V4Fe4BiSb3 (space group P-43m)
functional: SevenNet-0 (machine-learned potential)
transverse speed of sound in a polycrystal: 1.176 km/s
elastic Debye temperature: 156.0 K

ordered Ga0.5Al0.5N (space group P3m1, No. 156), neutral aluminum vacancy (V_Al), 36-site supercell, all Δμ = 0 relative to the elemental phases
functional: DFT-PBE
defect formation energy: 8.9 eV

tungsten rhenium selenide (WReSe4) (space group Cm, No. 8), two-dimensional (2D) nanosheet, 1-layer-thick film
functional: PBE+D3(BJ)
density of states within about 0.2 eV of the Fermi level: 0.371 states/eV per atom

Ga3Al3As3Sb2P (space group P31m, No. 157)
functional: DFT-PBEsol
remark: doubtful
mean electron mass: 0.18 m_e

yttrium niobium oxide (YNbO4) (space group P2_1, No. 4)
functional: DFT-PBE
lowest optical phonon at the zone centre (negative if imaginary): 99.72 cm⁻¹
mean electronic relative permittivity: 5.412

cobalt hafnium silicide (Co2HfSi2) (space group I4/mmm, No. 139), (100) facet, t_film = 7.4 Å
functional: DFT-PBE
work function: 4.6 eV

ordered In0.5Ga0.5Sb, (11-20) surface slab, roughly 9 Å in thickness, outermost Sb sites occupied by P
functional: DFT-PBE
electron affinity: 3.9 eV

ordered Hf0.25Ti0.75O2 (space group Cm, No. 8), neutral oxygen vacancy (V_O) (site 1 of 8), 36-site supercell, all Δμ = 0 relative to the elemental phases
functional: DFT (r2SCAN)
remark: doubtful: it includes the strain energy of another functional's geometry
defect formation energy: 5.5 eV